crystal; symmetry; system; theory; energy of the cheapest swap of two unlike atoms [eV]
SbSc3Se2; P-3m1; -; r²SCAN+rVV10; 6.99
MgRh3 intermetallic; Imm2; -; r²SCAN; 1.11
GaV3O9 (gallium vanadium oxide); C2/c; -; r²SCAN; 1.56
spinel CoCr2O4; Fd-3m; -; r²SCAN+U; 2.22
Ca2CdBi2 intermetallic; Cmc21; elements: metals; r²SCAN+rVV10; 1.40
UIr intermetallic; Cmcm; -; r²SCAN; 3.67
Cu2ZnSiS4; Pmn21; elements: metals; r²SCANh; 0.24
AuCd-type MoPt; -; -; r²SCAN; 1.04
CoIr intermetallic; Pmma; elements: metals; r²SCAN; 0.20
ErIrSn; P-62m; -; r²SCAN; 2.01
AlCdSbTe; R3m; -; r²SCAN; 0.32
ordered In0.5Al0.5Sb; P-4m2; -; r²SCAN+rVV10; -0.04